Computed values

A neutral La vacancy (VLa) (site 1 of 3) in La₅Si₂Sb (space group Fmmm, No. 69) (32-atom cell, chemical potentials of the pure elements) was studied in r2SCAN (remark: doubtful: the cells may differ in a second way, such as a distortion that only some of them made, so their differences needn't come from the stated change), where its defect formation energy equals 0.51 eV.